DFT results

formula, symmetry, method, result
LaTlTe2, R-3m, optB88-vdW, C13 22.48 GPa; C33 45.36 GPa; C44 24.06 GPa; Voigt-Reuss-Hill Poisson ratio ν_VRH 0.262; polycrystalline P-wave velocity 2.894 km s⁻¹; transverse wave speed cT in a polycrystalline solid 1.644 km s⁻¹
HfS₂, "Pca2₁, no. 29", RS-DDH, calculated minimum direct band gap 2.039 eV